{"formula": "adsorbed SiH₂CH₃ on tetragonal MoSi₂(112) (Si termination, 16.9 F/nm² preadsorbed)", "case": "surface cell area 1.24 nm²", "xc": "r2SCAN+rVV10//rev-vdW-DF2", "remark": "the same calculation in rev-vdW-DF2 missed its lab check on clean surfaces; the surface itself rearranges; the layer rearranges into a higher form than its reference, and a lower one may exist; an adsorbed state may be short-lived; the layer has a lower arrangement that the search missed; may include a further rebuilding of the surface", "ΔEf (vs. CH₄(g), SiH₄(g), H₂(g)) [eV]": 0.47, "shift in adsorption energy vs. the clean surface (positive if weaker) [eV]": 1.14}
{"formula": "interstitial O in amorphous Ga-Zn oxide (Ga:Zn = 2:1)", "case": "at a site where it rests at charge 0 as a peroxide ion, with O bonded to Ga at 1.89 Å, Ga at 2.00 Å, Zn at 2.45 Å, and O bonded to Zn at 1.97 Å, Ga at 2.07 Å, Fermi level at the conduction band minimum, against ½O2", "xc": "HSE06", "remark": "a learned potential made the glass; not checked against measurements, and a related check on crystals missed; a single hole may be bound too weakly; one site in one model", "energy of formation for charge state -1 [eV]": 0.07}
{"formula": "interstitial O near the Si(001)/Al₂O₃ interface", "case": "5.2 Å into the amorphous Al2O3 from interface 2, the lower (001) face of Si against Al2O3, bonded to 2 Al + 1 O at charge 0, bonded to 3 Al at charge -2, Fermi level at the VBM of Si, against O2 molecules", "xc": "r2SCAN", "remark": "one site in one model; its depth differs with its charge; not checked against measurements", "formation energy for a defect charge of -2 [eV]": -2.39}
{"formula": "Ni(CO)₃ adsorbed on the Al-terminated Ni₂Al₃(101̄1) surface", "xc": "optB88-vdW//rev-vdW-DF2", "remark": "the same calculation in rev-vdW-DF2 missed its lab check; a bond is so stretched that an adsorbate may be little more than its pieces; some starts fell apart, so it may be short-lived", "formation energy relative to Ni(s), CH₄(g), H₂O(g) and H₂(g) [eV]": 3.63}
{"formula": "near-interfacial O_i defect in an a-HfO₂/a-In₃GaZn₂O₈ stack", "case": "1.4 Å into the amorphous HfO2 from interface 2, bonded to 2 Hf + 1 O at charge 0, bonded to 2 Hf + 1 Zn at charge -2, Fermi level at the VBM of amorphous In3GaZn2O8, against O2 molecules", "xc": "HSE06", "remark": "one site in one model; not checked against measurements", "formation energy for a defect charge of 0 [eV]": 0.78}
{"formula": "Ir(C2H4)2Cp adsorbed on Ir(211) precovered with 4.4 CO per nm²", "case": "surface cell area 1.82 nm²", "xc": "rev-vdW-DF2", "remark": "this method missed its lab check on clean surfaces", "formation energy (against Ir(C2H4)2Cp(g)) [eV]": -3.57, "shift in adsorption energy vs. the clean surface (positive if weaker) [eV]": 1.35}
{"formula": "PF on the mixed cobalt/silicon-terminated CoSi₂ (110) surface", "xc": "rev-vdW-DF2", "remark": "this method missed its lab check", "ΔEf (vs. HF(g), PH₃(g), H₂(g)) [eV]": -1.03}
{"formula": "CH₂C(CH₂)N on a NiSi(010) surface terminated by both Ni and Si atoms (indexed with b < a < c)", "xc": "r2SCAN+rVV10//rev-vdW-DF2", "remark": "the same calculation in rev-vdW-DF2 missed its lab check", "ΔEf (vs. CH₄(g), NH₃(g), H₂(g)) [eV]": 2.42}
{"formula": "near-interfacial H_i defect in an a-Y₂O₃/a-SiO₂ stack", "case": "d = 3.8 Å from interface 1 into a-Y₂O₃, bonding: 1 O (q = +2), 3 Y (q = -1), EF = VBM of a-Y₂O₃, reference: molecular H₂", "xc": "HSE06", "remark": "one site in one model; its depth differs with its charge; not checked against measurements", "formation energy for a defect charge of -1 [eV]": 2.97}
{"formula": "CHNH on θ-CuAl₂(101), Al/Cu termination", "xc": "r2SCAN+rVV10//rev-vdW-DF2", "remark": "the same calculation in rev-vdW-DF2 missed its lab check", "ΔEf (vs. CH₄(g), NH₃(g), H₂(g)) [eV]": 1.48}
{"formula": "La_Al point defect close to the interface of amorphous Al₂O₃ on amorphous InGa₃Zn₂O₈", "case": "0.4 Å into the amorphous InGa3Zn2O8 from interface 1, at a site bonded to 5 O, Fermi level at the VBM of amorphous InGa3Zn2O8, against double hcp La and fcc Al", "xc": "r2SCAN", "remark": "one site in one model; not checked against measurements", "formation energy for a defect charge of +1 [eV]": 1.38}
{"formula": "oxygen vacancy in amorphous In–Ta–O (In:Ta = 5:1)", "case": "averaged over sites, Fermi level at EC, chemical potential from ½O₂", "xc": "HSE06", "remark": "a learned potential made the glass; not checked against measurements; single trapped electrons weren't searched, and may be lower in hybrids", "energy of formation for charge state +2 [eV]": 2.57}